rVV10 gives Ge4O2SeTe [Pm] a volume of 22.3 Å³ per atom.